Calculated properties

Formula; Symmetry; System; Functional; Remark; Result
GeSiO4; P21/c; (010) surface, 4.3 Å film; HSE06@PBE; -; ionization energy 10.04 eV
GaAl2P3 (gallium aluminum phosphide); -; (010)-oriented film, ~12 Å thick ({110} of the parent cubic lattice), outermost P replaced by As; HSE06@PBE; -; calculated band gap 1.77 eV
spinel Sn3N4; Fd-3m; neutral Sn vacancy (6-fold site), 28-atom cell, N-rich; PET-OMat-S+D3(BJ) (machine-learned potential); -; E_f 7.84 eV
AgCuGa2Se4 (silver copper gallium selenide); I-4, #82; neutral gallium-site vacancy (site 2 of 2), relative to the pure elements, supercell of 32 atoms; GGA-PBEsol; -; E_f 2.75 eV
L10 PdAg; P4/mmm, #123; -; LDA; -; mean atomic volume 15.1 Å3/atom
La-Ni-In compound La2Ni2In; P4/mbm, #127; (100) facet, 15.0 Å thick layer; GGA-PBEsol; -; D(E) averaged from about 0.2 eV below to about 0.2 eV above EF 0.743 states/eV per atom
MgZn3O4 (magnesium zinc oxide); P3m1, #156; substitutional indium on the zinc site (site 1 of 3), doped with 16.7% indium; GGA-PBE; doubtful; "total magnetization of the cell 0.120 μB; maximum local spin moment 0.029 μB"
In2NP(11-20); P3m1, #156; 7.8 Å thick layer; WC; -; electron affinity (EA) 4.58 eV
Janus SnSSe; P3m1; sheet, 4 layers; PBE+D3(BJ); -; cleavage energy Ecl 0.37 J/m^2
Ti3Hf2C2N3; R3m; neutral Ti vacancy (site 3 of 3), 40-atom cell, from the pure elements; GGA-PBEsol; -; E_f 6.37 eV
AlB2N3; I-4m2; -; GGA-PBEsol; -; mean atomic volume 7.3 Å3/atom
Na3I2Br; P-6m2; (11-20) surface, 8.6 Å film; GGA-PBEsol; -; electron affinity (EA) 2.59 eV
MgSiO3; C2/m; (001) surface, 16.7 Å film; GGA-PBE; -; γ_surf 1.45 J/m^2
ZnO (zinc oxide); F-43m, #216; neutral zinc-site vacancy, supercell of 32 atoms; GGA-PBEsol; doubtful: the moment doesn't fit the electron count, so bands are partly filled on this k-mesh; "total magnetization of the cell 0.888 μB; maximum local spin moment 0.105 μB"
AlGaNAs; R3m, #160; -; GGA-PBEsol; -; D(E) averaged from about 0.2 eV below to about 0.2 eV above EF 0.142 states/eV per atom
RuO2 (ruthenium oxide); P42/mnm, #136; -; WC; -; D(E) averaged from about 0.2 eV below to about 0.2 eV above EF 0.581 states/eV per atom